When AlGaS2Se (Cmc21) (ε_biax = -0.8% in the (010) plane) is calculated with GLLB-SC, the reciprocal of the direction-averaged inverse hole effective mass is 1.333 mₑ. We ran DFT-r2SCAN on RbAgHgS2 (I-4m2) (remark: doubtful) and found that its reciprocal of the direction-averaged inverse hole effective mass is 1.885 mₑ. We ran AM05 on Ag3AuTi4Zr4 (I4mm) (remark: doubtful: it includes the strain energy of another functional's geometry) and found that its formation energy from the elements is -0.15 eV atom⁻¹. We ran AM05+SOC on CsMnF6 (R-3m) (remark: doubtful: the average over energy may be far from the value at the Fermi level itself, and can even change the other way) and found that its near-Fermi-level density of states (DOS, window half-width ≈ 0.2 eV) is 0.930 states/eV per atom. We ran DFT-r2SCAN on Cd4Mg2S3Se2Te (Cm) and found that its CBM effective mass is 0.16 mₑ. We ran PET-OMat-S (machine-learned potential) on Fe7Ge (I4/mmm) and found that its lowest optical phonon frequency at Γ (imaginary shown as negative) is 109.7 cm^-1. We ran DFT-PBEsol on GeN4O2SnTi8 (Imm2) (ε_biax = -1.2% in the (001) plane) and found that its near-Fermi-level density of states (DOS, window half-width ≈ 0.4 eV) is 0.491 states/eV per atom, its strain energy per atom is 4.044 meV/atom and its mean in-plane stress (negative in compression) is -4.844 GPa. We ran r2SCAN+D3(BJ) on Bi6S2Se4Te3 (Cm) and found that its formation energy from the elements is -0.35 eV atom⁻¹. We ran AM05 on Au2CuSb (P4/mmm) and found that its near-Fermi-level density of states (DOS, window half-width ≈ 0.2 eV) is 0.299 states/eV per atom and its ⟨v_F⟩ is 8.251 10⁵ m/s. When SrCaSi4O10 (P1) is calculated with MACE-MPA-0 (machine-learned potential) (remark: doubtful), the shear modulus (VRH average) is 68.22 GPa, the Young's modulus (Voigt–Reuss–Hill average) is 180.2 GPa, the ν_H is 0.321, the isotropic aggregate V_P is 8.146 km s⁻¹, the speed of sound (shear waves, polycrystal) is 4.187 km s⁻¹ and the θ_D^el is 634.1 K. When Hf2SSe5Ti (P3m1) (ε_biax = +1.5% in the (0001) plane) is calculated with DFT (LDA) (remark: doubtful: the gap is so narrow that the bands may be crossed or inverted), the calculated electronic band gap is 0.10 eV. When FeNiPt6 (P4/mmm) is calculated with EAM (force field), the shear modulus (VRH average) is 76.21 GPa, the Young's modulus (Voigt–Reuss–Hill average) is 208.9 GPa, the ω_max(Γ) of the simulation cell is 204.2 cm^-1, the ν_H is 0.371, the isotropic aggregate V_P is 4.398 km s⁻¹ and the speed of sound (shear waves, polycrystal) is 1.992 km s⁻¹. When PtSe (R-3m) is calculated with SCAN (remark: doubtful: it includes the strain energy of another functional's geometry), the formation energy from the elements is -0.41 eV atom⁻¹. When AuNbSb3Ta (I212121) is calculated with PET-OMat-S (machine-learned potential), the formation energy from the elements is -0.09 eV atom⁻¹. When CaCdSe3Zn (Imm2) is calculated with DFT-PBEsol, the calculated min. direct gap is 1.304 eV. When KO3RbSn2 (R-3m) is calculated with MACE-MPA-0 (machine-learned potential) (remark: without LO-TO splitting), the top zone-centre optical mode is 580 cm^-1. We ran vdW-DF2 on BiSeCl (P21/m) and found that its calculated min. direct gap is 1.379 eV. We ran HSE06+D3(BJ) on C5H10N2Te2 (C2/c) (at 6 GPa) and found that its calculated electronic band gap is 1.68 eV. We ran r2SCAN+rVV10 on PtTi2Zr (Ama2) and found that its formation energy from the elements is -0.63 eV atom⁻¹. We ran PET-OMat-S (machine-learned potential) on Au6In2SbSn (Pmm2) and found that its mean atomic volume is 22.9 Å³ per atom. We ran DFT-PBEsol on Co3Cr2 (I4/mmm) and found that its formation energy from the elements is 0.04 eV atom⁻¹. We ran DFT-PBEsol on Co2CrGaO6 (R3) (ε_biax = +0.8% in the (0001) plane) and found that its largest local spin magnetic moment μ_spin is 2.545 μB, its median optical transition energy is 1.330 eV, its strain energy per atom is 1.254 meV/atom and its mean in-plane stress (negative in compression) is 3.053 GPa. We ran v2-sregTM on a two-dimensional (2D) nanosheet of Se8Sn3Ti (lattice parameters set to ZrSn3Se8 values) and found that its work function is 5.92 eV. We ran DFT-r2SCAN on D019 Fe3Ga (P63/mmc) (spins up-up-down) (remark: doubtful) and found that its energy relative to the FM-initialized state is 344.8 meV per Fe atom. We ran CHGNet 0.3.0 (machine-learned potential) on Cd2K2SSeTe (Cm) and found that its mean atomic volume is 33.5 Å³ per atom. We ran HSE06@PBE on F3In (R-3c) (lattice parameters set to IrF3 values) and found that its calculated min. direct gap is 6.722 eV. When GaN8Sc7 (R-3m) is calculated with SevenNet-0 (machine-learned potential), the shear modulus (VRH average) is 98.88 GPa, the Young's modulus (Voigt–Reuss–Hill average) is 252.5 GPa, the elastic stiffness coefficient c11 is 321.2 GPa, the elastic stiffness coefficient c12 is 127.5 GPa, the elastic stiffness coefficient c13 is 113.9 GPa and the elastic stiffness coefficient c33 is 343.6 GPa. When Ga7Pd3 (Im-3m) is calculated with DFT-HSE06, the calculated electronic band gap is 0.00 eV. When S2Se4TiW2 (P3m1) is calculated with rev-vdW-DF2, the near-Fermi-level density of states (DOS, window half-width ≈ 0.2 eV) is 0.291 states/eV per atom. When Ba3As2S8 (P-3m1) (+1.5% biaxial strain in the (0001) plane, other dimensions held) is calculated with DFT-r2SCAN, the average nearest-neighbor distance is 2.384 Å, the minimum distance from Ba to its nearest neighbors is 3.048 Å and the longest center-to-vertex distance in the Ba coordination polyhedron is 3.650 Å. When Co6CrV (P-6m2) is calculated with PET-OMat-S (machine-learned potential) (remark: without LO-TO splitting), the top zone-centre optical mode is 306 cm^-1. When Y6Cu2ZnAg3 (I4mm) is calculated with SevenNet-l3i5 (machine-learned potential), the mean atomic volume is 23.0 Å³ per atom.